Computed values

SevenNet-0 (machine-learned potential) predicts that the (110) surface of L10 FePt (P4/mmm) (5.7 Å film) has a surface formation energy of 1.78 J/m2.

r²SCAN+rVV10 gives the (001) surface plane of cesium cadmium fluoride Cs2CdF4 (I4/mmm, no. 139) (22.3 Å film) (remark: doubtful: it includes the strain energy of another functional's geometry) a surface formation energy of 0.22 J/m2.

RPBE+D3 predicts that the (110) surface of zinc-blende CdTe (F-43m) (4.7 Å film) (remark: doubtful: it includes the strain energy of another functional's geometry) has a surface formation energy of 0.32 J/m2.

DFT-PBEsol predicts that the (100) surface plane of magnesium tantalum oxide MgTa2O6 (P4_2/mnm, no. 136) (4.7 Å film) has a surface formation energy of 1.15 J/m2.

PBE+D3(BJ) predicts that the (101) surface plane of Bi2O2S (I4/mmm, no. 139) (3.6 Å film) (remark: doubtful: it includes the strain energy of another functional's geometry) has a surface formation energy of 0.56 J/m2.

DFT-PBE gives the (001) surface plane of iron boride FeB (Cmcm, no. 63) (8.9 Å film) (remark: doubtful: it includes the strain energy of another functional's geometry) a surface formation energy of 3.01 J/m2.

DFT-PBEsol predicts that the (001) surface plane of manganese cobalt oxide Mn2CoO3 (Immm, no. 71) (13.4 Å film) has a surface formation energy of 1.41 J/m2.

DFT-PBEsol gives the (010) surface plane of intermetallic PdAuSn8 (C222, no. 21) (5.8 Å film) a surface formation energy of 0.39 J/m2.

DFT-PBE gives the (0001) surface of β-MoSi2 (P6222) (4.4 Å film) (remark: doubtful: it includes the strain energy of another functional's geometry) a surface formation energy of 2.02 J/m2.

DFT-PBE predicts that the (100) surface of HfZrAl6 (I4mm) (9.9 Å film) (remark: doubtful: it includes the strain energy of another functional's geometry) has a surface formation energy of 1.69 J/m2.

DFT-PBE gives the (11-20) surface plane of In2CS (R3m, no. 160) (5.7 Å film) (remark: doubtful: it includes the strain energy of another functional's geometry) a surface formation energy of 0.80 J/m2.

DFT-PBEsol gives the (010) surface plane of intermetallic TiPtCuAl3 (Amm2, no. 38) (7.4 Å film) a surface formation energy of 1.95 J/m2.